First-principles data

r²SCAN+rVV10 gives EtCOOH adsorbed on Co(0001), with a full layer of H in fcc hollows (coverage 1.19 per nm², intact) a closest nonbonded contact between adsorbate O and surface Co of 3.40 Å.